- AlCoRuNb in #99, -1% uniaxial deformation along [001]: DFT (PBEsol) (remark: without LO-TO splitting) highest-frequency Γ mode without LO–TO splitting 391 cm⁻¹
- PtVSi in #189: PET-OMat-S (machine-learned potential) (remark: not the ground state) V/N 14.5 A^3/atom
- Hf1 O6 Sn1 Zn2 in R3: MACE-MPA-0+D3(BJ) (machine-learned potential) VRH shear modulus G 78.55 GPa, Hill-averaged Young's modulus 199.7 GPa, elastic constant C$_{11}$ 277.1 GPa, elastic constant C$_{12}$ 111.5 GPa, elastic constant C$_{13}$ 85.22 GPa, elastic constant C$_{33}$ 210.0 GPa
- Sn$_3$NiZr$_2$Hf$_3$ in #193: DFT (PBE) length of lattice vector a 8.609 angstrom, lattice parameter c 5.829 angstrom